a parallel bilayer of PtS2 on HfS2 sliding from AbC AbC to AbC BcA stacking, sites lettered from the bottom, anions in capitals, strained to a common lattice
functional: rev-vdW-DF2
remark: not checked against measurements
peak shear stress τ_max, sliding from the AbC AbC stacking: 660 MPa

reaction Co(acac)2* → Co(acac)* + acac* on Si-terminated CoSi2(111) precovered with 8.1 H per nm², 1.49 nm² cell, acac: acetylacetonate
functional: rev-vdW-DF2
remark: this method missed its lab check on clean surfaces' barriers; the layer has a lower arrangement that the search missed; DFT didn't follow the whole path
ETS − EIS, with the adsorbed reactant as initial state: 0.71 eV
ETS relative to the gas-phase reactant: -1.34 eV
change in transition-state energy from the clean surface, with both energies relative to the gas: 0.05 eV